Calculated properties

Calculations on ordered BeS0.5Se0.5 [P-4m2] (at 2 GPa) with DFT-PBEsol yield a calculated smallest direct gap of 2.499 eV.

Calculations on GaAl5N5P [R3] with DFT-r2SCAN yield a lattice constant a of 5.616 Å, a lattice constant c of 15.72 Å, a density of 3.546 g/cm³ and a mean distance to the nearest neighbour of 1.941 Å.

Calculations on B3N2As [I-4m2] (+0.75% uniaxial strain along [110]) with DFT-r2SCAN yield a lattice constant a of 2.854 Å, a lattice constant c of 12.13 Å, a density of 4.549 g/cm³, a mean distance to the nearest neighbour of 1.710 Å, a shortest distance from N to its first shell of neighbours of 1.660 Å and a longest distance from N to its first shell of neighbours of 1.663 Å.

With DFT-PBEsol, we obtain for Ti2Sn [I4/mmm] a lowest optical phonon at the zone centre (negative if imaginary) of 194.3 cm⁻¹.

Calculations on MgCuZn2O4 [Pmm2] with r2SCAN-L yield a largest spin moment on one atom of 0.609 μB.

With DFT-HSE06, we obtain for VPtO4 [I4_1md] (remark: not the ground state) a lowest optical phonon at the zone centre (negative if imaginary) of 152.2 cm⁻¹.

Calculations on Li2CS3 [P2_1/m] with HSE06+D3(BJ) yield a mean electron effective mass of 0.93 electron masses.

With DFT-r2SCAN, we obtain for V2Ga [I4/mmm] a density of 6.922 g/cm³, a mean distance to the nearest neighbour of 2.569 Å, a lattice constant a of 3.126 Å, a lattice constant c of 8.427 Å and a mean distance from the Ga site to its 14 nearest neighbours of 2.808 Å.

With DFT-r2SCAN, we obtain for ordered Hf0.5Zr0.5NbGe [I4mm] a lowest optical phonon at the zone centre (negative if imaginary) of 102.6 cm⁻¹.

With MACE-MPA-0 (machine-learned potential), we obtain for ZrFeCo4 [F-43m] a volume of 13.0 Å³ per atom.

With PET-MAD-S 1.6 (machine-learned potential), we obtain for BaHfIrAl [F-43m] an elastic constant C11 of 146.2 GPa, an elastic constant C12 of 85.95 GPa and an elastic constant C44 of -30.12 GPa.

Calculations on CaHfF6 [C2/m] with DFT-HSE06 yield a volume of 19.4 Å³ per atom.

Calculations on NbSi2 (niobium disilicide) [Cmcm] (+2.4% biaxial strain in the (001) plane, other dimensions held) with rSCAN yield a density of states within about 0.2 eV of the Fermi level of 0.396 states/eV per atom.

With DFT-PBEsol, we obtain for cristobalite-type BAsO4 [I-4] (-2.4% biaxial strain in the (110) plane) a calculated band gap of 4.39 eV.

With OFR2, we obtain for RuCu8 [I4/mmm] a density of states within about 0.2 eV of the Fermi level of 0.685 states/eV per atom.

With DFT-r2SCAN, we obtain for Ti2Ni [I4/mmm] a lattice constant a of 2.992 Å, a lattice constant c of 9.680 Å, a density of 5.919 g/cm³, a mean distance to the nearest neighbour of 2.605 Å, a shortest distance from Ti to its first shell of neighbours of 2.605 Å and a longest distance from Ti to its first shell of neighbours of 3.320 Å.

Calculations on ZrTiSnS6 [P3m1] (+1% uniaxial strain along [11-20]) with r2SCAN+D3(BJ) yield a lattice constant a of 3.592 Å, a lattice constant c of 17.43 Å, a density of 3.814 g/cm³, a mean distance to the nearest neighbour of 2.514 Å, a shortest distance from Zr to its first shell of neighbours of 2.543 Å and a longest distance from Zr to its first shell of neighbours of 2.551 Å.

With PET-MAD-S 1.6+D3(BJ) (machine-learned potential), we obtain for SrCu2Te2 [I4/mmm] (+2.4% uniaxial strain along [100]) (remark: without LO-TO splitting) a highest zone-center phonon frequency of 148 cm⁻¹.

With PET-MAD-S 1.6 (machine-learned potential), we obtain for Cu4Si [I4/m] (+1.5% uniaxial strain along [001]) a lowest optical phonon at the zone centre (negative if imaginary) of 126.9 cm⁻¹.

Calculations on CaLaNi2Si4 [Amm2] (at 2 GPa) with DFT-r2SCAN yield a volume of 17.1 Å³ per atom.

With HSE06+D3(BJ), we obtain for InB2N2P [P3m1] (remark: doubtful: it relaxed to a cell whose proportions differ from the given one's by over 8%) a calculated band gap of 0.00 eV.

Calculations on Co2Sn2Ge [P-3m1] with DFT-r2SCAN yield a lowest optical phonon at the zone centre (negative if imaginary) of 93.62 cm⁻¹.

Calculations on LaSeF (lanthanum fluoroselenide) [P6_3mc] with SevenNet-0 (machine-learned potential) yield a lowest optical phonon at the zone centre (negative if imaginary) of 41.61 cm⁻¹.

With PET-OMat-S (machine-learned potential), we obtain for W3Si4 [I4/mmm] (remark: without LO-TO splitting) a highest zone-center phonon frequency of 413 cm⁻¹.